intermetallic Ti2PdAu (Pmm2) by MACE-MPA-0 (machine-learned potential) => formation energy per atom -0.45 eV per atom